Simulation summary

orthorhombic Mg5In in Cmmm, neutral In_Mg center (site 3 of 3), simulation box of 36 atoms / DFT (PBEsol) / near-Fermi-level density of states (DOS, window half-width ≈ 0.4 eV): 0.433 states/eV per atom
tetragonal TaNbAu in P4/nmm / DFT (PBEsol) / near-Fermi-level density of states (DOS, window half-width ≈ 0.4 eV): 0.713 states/eV per atom / alloy formation enthalpy from the P4/nmm parent compounds Nb2Au and Ta2Au: -2.188 meV atom⁻¹
triclinic Sc5GeTe5 in P-1, Se_Te center (site 3 of 3), site fraction 1/15 / hybrid DFT (HSE06) / near-Fermi-level density of states (DOS, window half-width ≈ 0.4 eV): 0.241 states/eV per atom
tetragonal ordered Hf0.875Ti0.125C in P4/mmm / rVV10 / near-Fermi-level density of states (DOS, window half-width ≈ 0.4 eV): 0.147 states/eV per atom
trigonal B6N3P2As in P3m1, neutral V_N center (site 2 of 3), simulation box of 48 atoms / DFT (PBEsol) / near-Fermi-level density of states (DOS, window half-width ≈ 0.4 eV): 0.092 states/eV per atom
Sc3Ir3BGe2 in P31m, neutral B interstitial, 27-atom cell / DFT (PBEsol) / near-Fermi-level density of states (DOS, window half-width ≈ 0.4 eV): 0.301 states/eV per atom
trigonal dipalladium silicide in P31m, W_Si center (site 2 of 2), site fraction 1/9 / rMGGAC / near-Fermi-level density of states (DOS, window half-width ≈ 0.4 eV): 0.228 states/eV per atom
trigonal ordered HfSe1.75Te0.25 in P3m1, Sb_Se center (site 6 of 7), site fraction 1/21 / N12 / near-Fermi-level density of states (DOS, window half-width ≈ 0.4 eV): 0.257 states/eV per atom
rhombohedral SrMg2YAu4 in R-3m, neutral V_Mg center, simulation box of 32 atoms / DFT (PBEsol) / near-Fermi-level density of states (DOS, window half-width ≈ 0.4 eV): 0.507 states/eV per atom
monoclinic NbWMoSe6 in Cm / optB88-vdW / near-Fermi-level density of states (DOS, window half-width ≈ 0.4 eV): 0.396 states/eV per atom
tetragonal Ca2Pt7GaSi3 in I-4m2, neutral V_Pt center (site 2 of 4), simulation box of 26 atoms / SCAN+rVV10 / near-Fermi-level density of states (DOS, window half-width ≈ 0.4 eV): 0.269 states/eV per atom
tetragonal Pt4PdAu in P4/mmm, neutral V_Au center, simulation box of 24 atoms / DFT (PBEsol) / near-Fermi-level density of states (DOS, window half-width ≈ 0.4 eV): 1.390 states/eV per atom